Simulation summary

* vacancy-compensated La-doped Pca2₁ Hf0.5Zr0.5O2, La on 12.5% of cation sites and vacancies on 3.12% of O sites, on a (001) polar-phase template at -2% epitaxial strain, in its own energetically favored orientation, one Hf14Zr14La4O62 quasirandom configuration: r2SCAN+rVV10 effective coordination number of La 7.1, mean bond length of La 2.425 Å, effective coordination number of Hf 6.6, mean bond length of Hf 2.126 Å, effective coordination number of Zr 6.2, mean bond length of Zr 2.125 Å